Ca at the Σ5 symmetric tilt grain boundary with [001] tilt axis and (210) GB plane in bcc Mo (segregation site: most open Mo, boundary area per solute atom = 0.89 nm²) was studied in r2SCAN meta-GGA (remark: this method missed its lab check), where its solute segregation energy, referenced to a substitutional site in bulk Mo (negative values favour segregation) equals -1.54 eV.